First-principles data

HSE06 run on V2PdCu [P4/mmm] finished: second-order elastic constant C13 = 132.6 GPa, second-order elastic constant C33 = 316.5 GPa, second-order elastic constant C44 = 112.6 GPa, Poisson's ratio (Voigt–Reuss–Hill average) = 0.336
r2SCAN run on AgCo₂Hf₂ [P4/mbm] finished: B0 = 156 GPa